Calculated properties

Crystal  Symmetry  System  Functional  Remark  Result
amorphous ternary oxide containing indium and zinc in a mole ratio of 2 to 1  -  O atom (bonded to 4 In; 3.00 Å from the defect) at an O vacancy with one H 2.8 Å away (charge -1; as H on metal; the missing O was bonded to 3 In; the metals nearest to the vacant site are In at 1.4 Å, Zn at 2.0 Å, Zn at 2.4 Å, In at 2.5 Å and Zn at 3.2 Å)  r2SCAN  not checked against measurements; a learned potential made the glass; the structure isn't a minimum in HSE06; it may ionize in a larger cell; metals trap two of the electrons, and in HSE06 such forms are almost never as stable as charge +1; without the cell's charged background, about 0.2 eV higher per unit of positive charge; with the core hole its sign may differ  initial-state O 1s core-level binding energy shift relative to the O average in the defect-free film 0.13 eV; defect-induced initial-state shift in the O 1s binding energy of the same atom -0.01 eV
the reaction Al(CH3CH(CH2)CH3)(Cp)* → Al(Cp)* + CH3CH(CH2)CH3* on Al-terminated γ-TiAl(110)  -  -  optB88-vdW//rev-vdW-DF2  the same calculation in rev-vdW-DF2 missed its lab check; no saddle, as the path falls straight to the products  energy of the highest point on the proposed path relative to the adsorbed reactant 0.15 eV
interstitial O near the interface of Al2O3 on GaN(0001)  -  2.2 Å into the GaN from interface 1, the Ga face, (0001), of GaN against Al2O3, bonded to 4 Ga at charge +2, bonded to 3 Ga at charge -2  HISS  one site in one model; a metastable level in HSE06; the same calculation in HSE06 missed its lab check  E(0/-1) − E<sub>V</sub>, with E<sub>V</sub> of GaN 3.88 eV
adsorbed MoBr<sub>4</sub> on Si-terminated Mo<sub>5</sub>Si<sub>3</sub>(110)  -  -  detailed balance with unit sticking on RPBE//rev-vdW-DF2  the same calculation in rev-vdW-DF2 missed its lab check on binding energies; some starts fell apart, so it may be short-lived  log10 of the thermal desorption rate constant k<sub>des</sub> in s⁻¹ at 200 °C 3.8; log10 of the thermal desorption rate constant k<sub>des</sub> in s⁻¹ at 300 °C 6.2; log10 of the thermal desorption rate constant k<sub>des</sub> in s⁻¹ at 400 °C 7.9
Al(N(CH<sub>3</sub>)<sub>2</sub>)3* + ZrI<sub>4</sub>* → Al(N(CH<sub>3</sub>)<sub>2</sub>)3I* + ZrI<sub>3</sub>* on Al-terminated D0_23 ZrAl<sub>3</sub>(110)  -  -  optB88-vdW//rev-vdW-DF2  the same calculation in rev-vdW-DF2 missed its lab check; a lower path, on which other bonds change too, may exist  energy barrier measured from the isolated adsorbed reactants 1.44 eV
gaseous Ni(CH2CHCH2)(PH2)  -  -  ωB97X-D3(BJ)  -  electric dipole moment 3.08 D
silicon–hydrogen bond cleavage by the OH⁻ ion in water for silicon modeled as a Si(SiH<sub>3</sub>)<sub>2</sub>(OH)-H cluster  -  associative pathway, 3 additional explicit waters, etchant concentration 1 mol/L  ωB97M-V/SMD//B3LYP-D4  this method missed its lab check; in ωB97M-V/SMD it lies below a neighboring minimum, so is no barrier from that side  TS3 free energy referenced to the free reactants (H transfer, 25 °C) 25.0 kJ/mol
hexagonal TaN  No. 187  Sn at the Ta position, rich limits from the elemental reference phases or the onset of spontaneous vacancy formation, neglecting secondary compound phases  optB86b-vdW on r²SCAN geometries  not checked against measurements  Sn impurity formation energy in the Ta-rich limit, referenced to bulk Sn 5.16 eV; Sn impurity formation energy in the N-rich limit, referenced to bulk Sn 2.50 eV